First-principles data

compound  case  theory  remark  EB(Pt 4f7/2) (EF = 0, calibrated to one experimental line) [eV]  Pt 4f7/2 binding energy shift relative to the substrate peak [eV]  initial-state part of BE(Pt 4f7/2) − BE(substrate Pt 4f7/2) [eV]  relaxation contribution to the Pt 4f7/2 chemical shift with respect to the substrate peak [eV]
bare (111)-oriented platinum surface  surface Pt atom (bonded to 9 Pt, and to C of the adsorbate; 0.1 Å above the adsorbate-free surface's top heavy atom; one of 3 alike) beside the adsorbed product of the step Pt(MeCp)Me3 → C9H15Pt* + H* (Pt(MeCp)Me3 dissociates at a C-H bond of the ring's methyl), coverage = 0.94/nm2  r²SCAN ΔSCF on r²SCAN+rVV10 geometries  its lab check passed, but had no case like this; the program warned about the relaxation's electronic state; the product may have lower forms  71.08  0.02  -0.14  0.16